HSE06 + spin-orbit coupling predicts that holes in SrTi2O5 (space group #63) has a (S²σ/τ)_max at T = 300 K of 16 ×10¹⁰ W/(m K² s), a (S²σ/τ)_max at T = 600 K of 32 ×10¹⁰ W/(m K² s) and a (S²σ/τ)_max at T = 900 K of 47 ×10¹⁰ W/(m K² s).

r²SCAN + spin-orbit coupling gives electrons in ScV3O9 (space group C2/c) a (S²σ/τ)_max at T = 300 K of 4.9 ×10¹⁰ W/(m K² s), a (S²σ/τ)_max at T = 600 K of 8.5 ×10¹⁰ W/(m K² s) and a (S²σ/τ)_max at T = 900 K of 10 ×10¹⁰ W/(m K² s).

HSE06 + spin-orbit coupling predicts that holes in Sr2SnTe3 (space group #71) has a (S²σ/τ)_max at T = 300 K of 49 ×10¹⁰ W/(m K² s), a (S²σ/τ)_max at T = 600 K of 71 ×10¹⁰ W/(m K² s) and a (S²σ/τ)_max at T = 900 K of 80 ×10¹⁰ W/(m K² s).

r²SCAN + spin-orbit coupling predicts that holes in BaLaAuTe2S (space group #63) (remark: The undoped crystal's own electrons and holes change the coefficient by 10 μV/K or more up to 10¹⁸ per cm³ at 900 K, and the second set's often at heavier doping and lower temperature too. Those values hang on the gap, and on giving electrons and holes the same relaxation time. r2SCAN usually makes a gap too narrow) has a maximum power factor per unit relaxation time (PF/τ) for Seebeck magnitudes ≥ 100 μV/K at 300 K of 4.0 ×10¹⁰ W/(m K² s) and a maximum power factor per unit relaxation time (PF/τ) for Seebeck magnitudes ≥ 100 μV/K at 600 K of 20 ×10¹⁰ W/(m K² s).

r²SCAN + spin-orbit coupling predicts that holes in Ti3Sn7O20 (space group #65) has a (S²σ/τ)_max at T = 300 K of 4.1 ×10¹⁰ W/(m K² s), a (S²σ/τ)_max at T = 600 K of 11 ×10¹⁰ W/(m K² s) and a (S²σ/τ)_max at T = 900 K of 18 ×10¹⁰ W/(m K² s).

HSE06 + spin-orbit coupling predicts that electrons in Cu2TiTe3 (space group #12) has a (S²σ/τ)_max at T = 300 K of 8.9 ×10¹⁰ W/(m K² s), a (S²σ/τ)_max at T = 600 K of 18 ×10¹⁰ W/(m K² s) and a (S²σ/τ)_max at T = 900 K of 24 ×10¹⁰ W/(m K² s).

HSE06 + spin-orbit coupling predicts that electrons in Sr3MgPdO6 (space group R-3c) (remark: The electrons are so heavy that they may hop rather than move in bands, which the calculation assumes) has a (S²σ/τ)_max at T = 300 K of 21 ×10¹⁰ W/(m K² s), a (S²σ/τ)_max at T = 600 K of 25 ×10¹⁰ W/(m K² s) and a (S²σ/τ)_max at T = 900 K of 24 ×10¹⁰ W/(m K² s).

HSE06 + spin-orbit coupling gives electrons in pyrite-type MgTe2 a (S²σ/τ)_max at T = 300 K of 15 ×10¹⁰ W/(m K² s), a (S²σ/τ)_max at T = 600 K of 25 ×10¹⁰ W/(m K² s) and a (S²σ/τ)_max at T = 900 K of 33 ×10¹⁰ W/(m K² s).

HSE06 + spin-orbit coupling predicts that electrons in PdSe6Br2 (space group #2) has a (S²σ/τ)_max at T = 300 K of 23 ×10¹⁰ W/(m K² s), a (S²σ/τ)_max at T = 600 K of 43 ×10¹⁰ W/(m K² s) and a (S²σ/τ)_max at T = 900 K of 50 ×10¹⁰ W/(m K² s).

r²SCAN + spin-orbit coupling predicts that holes in Na2CuP (space group #63) (remark: The undoped crystal's own electrons and holes change the coefficient by 10 μV/K or more up to 10¹⁹ per cm³ at 900 K, and the second set's often at heavier doping and lower temperature too. Those values hang on the gap, and on giving electrons and holes the same relaxation time. r2SCAN usually makes a gap too narrow. HSE06 gives these bands a gap of 1.31 eV) has a (S²σ/τ)_max at T = 300 K of 20 ×10¹⁰ W/(m K² s), a (S²σ/τ)_max at T = 600 K of 41 ×10¹⁰ W/(m K² s) and a (S²σ/τ)_max at T = 900 K of 57 ×10¹⁰ W/(m K² s).

r²SCAN + spin-orbit coupling predicts that holes in Sr2SnBiP (space group #11) (remark: The undoped crystal's own electrons and holes change the coefficient by 10 μV/K or more up to 10¹⁹ per cm³ at 600 K and up to 10²⁰ at 900 K, and the second set's often at heavier doping and lower temperature too. Those values, of which some even have their sign reversed, hang on the gap, and on giving electrons and holes the same relaxation time. r2SCAN usually makes a gap too narrow. HSE06 gives these bands a gap of 0.40 eV) has a maximum power factor per unit relaxation time (PF/τ) for Seebeck magnitudes ≥ 100 μV/K at 300 K of 4.7 ×10¹⁰ W/(m K² s).

HSE06 + spin-orbit coupling predicts that holes in Cd2UO5 (space group #15) has a (S²σ/τ)_max at T = 300 K of 8.3 ×10¹⁰ W/(m K² s), a (S²σ/τ)_max at T = 600 K of 9.2 ×10¹⁰ W/(m K² s) and a (S²σ/τ)_max at T = 900 K of 9.8 ×10¹⁰ W/(m K² s).

r²SCAN + spin-orbit coupling gives holes in IrSbP (space group #14) (remark: The undoped crystal's own electrons and holes change the coefficient by 10 μV/K or more up to 10¹⁸ per cm³ at 900 K, and the second set's often at heavier doping and lower temperature too. Those values hang on the gap, and on giving electrons and holes the same relaxation time. r2SCAN usually makes a gap too narrow. HSE06 gives these bands a gap of 1.39 eV) a (S²σ/τ)_max at T = 300 K of 18 ×10¹⁰ W/(m K² s), a (S²σ/τ)_max at T = 600 K of 43 ×10¹⁰ W/(m K² s) and a (S²σ/τ)_max at T = 900 K of 65 ×10¹⁰ W/(m K² s).

r²SCAN + spin-orbit coupling predicts that electrons in wurtzite AlN (space group P63mc) has a (S²σ/τ)_max at T = 300 K of 2.3 ×10¹⁰ W/(m K² s), a (S²σ/τ)_max at T = 600 K of 6.3 ×10¹⁰ W/(m K² s) and a (S²σ/τ)_max at T = 900 K of 14 ×10¹⁰ W/(m K² s).

r²SCAN + spin-orbit coupling gives holes in BaSr3Bi4O12 (space group P1) (remark: The undoped crystal's own electrons and holes change the coefficient by 10 μV/K or more up to 10¹⁸ per cm³ at 600 K and up to 10¹⁹ at 900 K, and the second set's often at heavier doping and lower temperature too. Those values, of which some even have their sign reversed, hang on the gap, and on giving electrons and holes the same relaxation time. r2SCAN usually makes a gap too narrow. HSE06 gives these bands a gap of 0.96 eV) a (S²σ/τ)_max at T = 300 K of 19 ×10¹⁰ W/(m K² s), a (S²σ/τ)_max at T = 600 K of 42 ×10¹⁰ W/(m K² s) and a (S²σ/τ)_max at T = 900 K of 55 ×10¹⁰ W/(m K² s).

r²SCAN + spin-orbit coupling gives holes in As2TeSe2 (space group R3m) (remark: The undoped crystal's own electrons and holes change the coefficient by 10 μV/K or more up to 10¹⁸ per cm³ at 600 K and up to 10¹⁹ at 900 K, and the second set's often at heavier doping and lower temperature too. Those values, of which some even have their sign reversed, hang on the gap, and on giving electrons and holes the same relaxation time. r2SCAN usually makes a gap too narrow. HSE06 gives these bands a gap of 0.69 eV) a (S²σ/τ)_max at T = 300 K of 26 ×10¹⁰ W/(m K² s), a (S²σ/τ)_max at T = 600 K of 63 ×10¹⁰ W/(m K² s) and a (S²σ/τ)_max at T = 900 K of 100 ×10¹⁰ W/(m K² s).